Computed values

- Li2SrGa2 in I4/mmm, (001) biaxial strain, ε = +1%: PET-OMat-S (machine-learned potential) strain energy per atom 0.751 meV atom⁻¹, average in-plane normal stress (+ tensile, − compressive) 0.541 GPa
- Ta2WMo2 in Fmmm, -0.8% [001] uniaxial strain: PET-OMAD-S (machine-learned potential) strain energy per atom 0.613 meV atom⁻¹, axial stress under uniaxial loading (tensile positive) -1.550 GPa
- Sc5Al2N7 in R-3m, +1.5% biaxial strain in the (0001) plane, other dimensions held: PET-OMat-S (machine-learned potential) strain energy per atom 7.476 meV atom⁻¹, average in-plane normal stress (+ tensile, − compressive) 7.304 GPa
- PbSnSeTe in R3m, (0001) biaxial strain, ε = -3.6%: DFT-PBEsol strain energy per atom 17.83 meV atom⁻¹, average in-plane normal stress (+ tensile, − compressive) -2.679 GPa
- Ba2GaTaO6 in P4/mmm, -1.2% biaxial strain in the (100) plane: MACE-MPA-0 (machine-learned potential) strain energy per atom 3.342 meV atom⁻¹, average in-plane normal stress (+ tensile, − compressive) -3.302 GPa
- ordered Cs0.25Rb0.75H in Pm-3m, +1.5% [110] uniaxial strain: DFT-PBE strain energy per atom 0.110 meV atom⁻¹, axial stress under uniaxial loading (tensile positive) 0.275 GPa
- C14 YOs2, (0001) biaxial strain, ε = -3%: DFT-r2SCAN (remark: doubtful) strain energy per atom 40.49 meV atom⁻¹
- ReMoO6 in P2_1/m, under +6.75% shear between [001] and [010]: PET-OMAD-S (machine-learned potential) (remark: doubtful) strain energy per atom 38.46 meV atom⁻¹, τ 13.58 GPa
- gamma-Ca2SiO4 in Pnma, (001) biaxial strain, ε = -3%: CHGNet 0.3.0 (machine-learned potential) strain energy per atom 10.33 meV atom⁻¹, average in-plane normal stress (+ tensile, − compressive) -4.018 GPa
- zinc-blende AlP, (001) biaxial strain, ε = +1.5%: PET-OMAD-S (machine-learned potential) strain energy per atom 3.235 meV atom⁻¹, average in-plane normal stress (+ tensile, − compressive) 1.690 GPa
- t-HfO2, (001) biaxial strain, ε = -1.2%: DFT-PBEsol strain energy per atom 6.454 meV atom⁻¹, average in-plane normal stress (+ tensile, − compressive) -7.708 GPa
- ordered W0.5Mo0.5S1.75Se0.25 in P3m1, (0001) biaxial strain, ε = -0.5%: MACE-MPA-0+D3(BJ) (machine-learned potential) strain energy per atom 0.908 meV atom⁻¹, average in-plane normal stress (+ tensile, − compressive) -1.629 GPa
- Fe2Co3Ni3 in Pmmm, +2.4% [100] uniaxial strain: PET-OMat-S (machine-learned potential) strain energy per atom 2.367 meV atom⁻¹, axial stress under uniaxial loading (tensile positive) 2.964 GPa
- NiAl5 in C2/m, -3% [100] uniaxial strain: EAM (force field) strain energy per atom 5.189 meV atom⁻¹, axial stress under uniaxial loading (tensile positive) -3.696 GPa
- WReS4, freestanding sheet, +2% uniaxial strain along the shortest lattice vector, other dimensions fixed: MACE-MPA-0 (machine-learned potential) strain energy per atom 4.662 meV atom⁻¹, uniaxial membrane stress (negative in compression) 2.446 N/m
- AlH3 in R-3c, -2.25% biaxial strain in the (10-10) plane, other dimensions held: DFT-r2SCAN strain energy per atom 3.689 meV atom⁻¹, average in-plane normal stress (+ tensile, − compressive) -3.181 GPa